Computed values

| formula | symmetry | system | method | remark | result |
|---|---|---|---|---|---|
| amorphous indium-gallium oxide (2:1 In:Ga) | - | O atom (bonded to 4 In; 3.80 Å from the defect) at interstitial H (charge -1; as a hydroxyl; nearest metals Ga at 2.4 Å, In at 2.6 Å, In at 2.6 Å, Ga at 2.8 Å and In at 2.9 Å) | LAK on r²SCAN geometries | such values missed their lab check; a learned potential made the glass; metals trap two of the electrons, and in HSE06 such forms are almost never as stable as charge +1 | NQCC C_Q for ¹⁷O 1.60 MHz |
| reaction AlH3* + CuI* → AlH3I* + Cu* on Cu(111) | - | - | harmonic transition-state theory on r²SCAN+rVV10//rev-vdW-DF2 | the same calculation in rev-vdW-DF2 missed its lab check on barriers; close to its periodic image, so may depend on the cell's size; the barrier may be too low, as DFT didn't follow the whole path; a lower minimum lies just before the saddle; no saddle was found on the path | common logarithm of the rate constant of the forward reaction in s⁻¹ per site, at 200 °C and unit coverages 9.7; common logarithm of the rate constant of the forward reaction in s⁻¹ per site, at 300 °C and unit coverages 10.4; common logarithm of the rate constant of the forward reaction in s⁻¹ per site, at 400 °C and unit coverages 10.8 |
| amorphous SiO₂ with 4.1 OH per 100 Å² of surface | - | reaction Ru(tmm)(CO)3 → Ru(tmm)(CO)2* + CO (Ru(tmm)(CO)3 = tricarbonyl(trimethylenemethane)ruthenium) at a full inhibitor layer of (tert-butyl)(dimethylamino)dimethylsilane (bound by SiMe2(tBu)(NMe2) + H* → SiC6H15* + C2H7N; 2.1 per nm²), less one molecule per cell,, 1.45 nm² supercell, gas pressure 10 Pa | transition-state theory on r²SCAN+rVV10 | not checked against measurements; one patch of a glass that a learned potential made; the slab has a lower form; with estimated vibrations | log₁₀ of the net reaction rate per surface site (s⁻¹) at 150 °C, side reactions ignored -15.7; log₁₀ of the net reaction rate per surface site (s⁻¹) at 250 °C, side reactions ignored -13.0; log₁₀ of the net reaction rate per surface site (s⁻¹) at 350 °C, side reactions ignored -11.2 |
| F loss from adsorbed Mo(NH)F₅ to give Mo(NH)F₄* and F* on β-Mo₂N(001) with Mo/N termination | - | - | optB88-vdW//rev-vdW-DF2 | this method puts whole depositions too far uphill | surface reaction energy ΔE, each adsorbate in its own cell -2.13 eV |
| EtSH adsorbed on amorphous InGaZnO4 with 6.9 OH per nm² | - | molecular adsorbate, areal density 0.86 nm⁻² | r²SCAN+rVV10 | one small patch, and a learned potential made the glass; the surface is metastable, as it has a lower form | shortest S(adsorbate)-Ga(surface) bond length 2.65 angstrom; shortest S-H···O hydrogen bond length, from adsorbate H to acceptor O 1.99 angstrom; maximum change in S–H bond length upon adsorption 0.013 angstrom |
| amorphous In-Ga-Zn oxide (In:Ga:Zn = 4:1:1) | - | In atom (with a share of the trapped electrons; neighbours O at 2.23, 2.31, 2.33, 2.33 and 2.41 Å; nearest metal In at 2.94 Å; 1.62 Å from the defect) at an O vacancy (charge 0; the missing O was bonded to 2 In and 1 Ga; nearest metals In at 1.6 Å, In at 1.8 Å, Ga at 2.8 Å, In at 3.2 Å and In at 3.9 Å) | r2SCAN meta-GGA | not checked against measurements; a learned potential made the glass; includes a lasting rearrangement of the glass; with the core hole its sign may differ | In 1s binding energy shift without final-state effects, relative to the In average in the defect-free film 0.63 eV; change in the atom's initial-state In 1s binding energy on introducing the defect 0.27 eV |
| monoclinic hafnium oxide | - | carbon at an interstitial site, charge +1, spin 1/2, about C1 symmetry, nucleus: Hf with 7 O at 2.03 to 2.22 Å, 3.0 Å from the atom with the most spin | PBEsol on HSE06 geometries | - | site spin magnetisation (Voronoi-cell integration) 0.017 electrons |
| 4-layer MoS₂ with AbA BcB CaC AbA stacking | - | stacking notation starts at the bottom, capitals mark anions | optB86b-vdW | not checked against measurements | average electrostatic potential at the atoms of layer 2 relative to those of layer 1 (layers numbered from the bottom) -50.3 mV; average electrostatic potential at the atoms of layer 3 relative to those of layer 2 (layers numbered from the bottom) -59.4 mV; average electrostatic potential at the atoms of layer 4 relative to those of layer 3 (layers numbered from the bottom) -66.6 mV |
| gaseous Mg(CF3)Cl | - | name: chloro(trifluoromethyl)magnesium | ωB97M-V//ωB97X-D3(BJ) | - | weight of F-centered 2p orbitals in the vertical-ionization hole orbital 38 %; weight of C-centered 2p orbitals in the vertical-ionization hole orbital 25 %; weight of C-centered 2s orbitals in the vertical-ionization hole orbital 15 %; weight of Cl-centered 3p orbitals in the vertical-ionization hole orbital 11 %; weight of Mg-centered 3s orbitals in the vertical-ionization hole orbital 5 %; portion of the vertically ionised orbital falling outside the shells occupied in the free atoms 6 % |
| β-Si3N4 | P63/m | Re on Si's site, net spin 0 μB at charge -1 and 1 μB at charge -2, in a metastable form at charge -1 | HSE06 hybrid DFT | one charge is never the lowest (negative U); such energies were too low in their lab check | vertical optical emission energy, conduction band to defect, charge -1 before capture 2.32 eV; Franck-Condon photoionization energy for electron release from charge -2 4.02 eV; vertical emission energy for radiative hole capture at charge state -2 1.75 eV; vertical optical transition energy for hole ionization at q = -1 3.45 eV |
| Cl-covered Si(001)-2×1 with rebonded SB steps | - | reaction H2(g) + Cl* → H* + HCl(g) (exchange with a surface group; the two bonds swap partners) at a surface Si atom that is rebonded to a step, 4.73 nm² cell | HSE06-D3(BJ)//r²SCAN+rVV10 | not checked against measurements; includes a rearrangement after desorption | overall energy barrier including desorption (largest rise from any state to a later one) 2.00 eV |
| clean Ru(0001) | - | surface Ru atom (bonded to 9 Ru, and to O of the adsorbate; level with the adsorbate-free surface's top heavy atom; one of 2 alike) beside the adsorbed product of the step OMe* → H2C=O* + H* (earlier: OMe is adsorbed alone), surface concentration Γ = 0.99 nm⁻² | r²SCAN ΔSCF on r²SCAN+rVV10 geometries | the product may have lower forms | Ru 3d5/2 core-level binding energy (CLBE, Fermi-level reference, aligned to one measured peak) 279.80 eV; E_B(Ru 3d5/2) − E_B(substrate Ru 3d5/2) -0.19 eV; ΔBE_initial(Ru 3d5/2) vs. substrate peak -0.12 eV; final-state (screening) contribution to the Ru 3d5/2 binding energy shift from the substrate line -0.07 eV |
| reaction Mo((CH3)3CN)2(N(CH3)2)2(g) + 2/3 (CH3)2NNH2(g) → Mo(s) + 8/3 CH3C(CH3)NH(g) + 5/3 HN(CH3)2(g) + CH3NCH2(g) | - | - | ωB97M-V with measured sublimation enthalpies | this method missed its lab check | reaction enthalpy ΔH at T = 298 K 0.01 eV |
| In₂O₃(111) (bixbyite phase, hydroxylated, 3.4 μ-OH/nm²) + 3.4 adsorbed HCl/nm² | - | removal of one surface atom as H2O(g), cell area 1.78 nm² | r²SCAN+rVV10 | not checked against measurements; a rebuilt layer, which a real surface needn't reach; an upper bound | removal energy at the easiest site found, with any ligands taken from the surface 0.90 eV |
| bare buckled-dimer Ge(100), p(2×2) cell, following chlorine adsorption to 3.1 × 10¹⁴ cm⁻² | - | reaction Cl(g) → Cl(surface), cell area 1.28 nm² | HSE06//r²SCAN+rVV10 | r2SCAN+rVV10 missed its lab check on metals | average reaction energy from zero to this coverage -3.39 eV |
| amorphous indium gallium zinc oxide with an atomic ratio of In:Ga:Zn = 1:2:1 | - | O atom (bonded to 2 In, 1 Ga and 1 Zn; 2.88 Å from the defect) at an O vacancy holding one H (charge -1; as H on metal; the missing O was bonded to 1 Ga and 3 Zn; nearest metals Zn at 1.7 Å, Zn at 1.8 Å, Zn at 2.3 Å, Ga at 2.8 Å and In at 3.5 Å) | HSE06 on r²SCAN geometries | such values missed their lab check; a learned potential made the glass; metals trap two of the electrons, and in HSE06 such forms are almost never as stable as charge +1; the sign means little, as η is near 1 | NQCC C_Q for ¹⁷O 2.57 MHz |